A neutral Pd vacancy (site 3 of 3) in Ca4RhPd3 in P4/mmm (32-atom cell, from the pure elements) was studied in PET-OMat-S (machine-learned potential), where its defect formation energy equals 0.81 eV.

Within DFT-LDA, TaV3Ir2Co4 in Amm2 is found to have a density of states within about 0.4 eV of the Fermi energy of 0.977 states/eV per atom.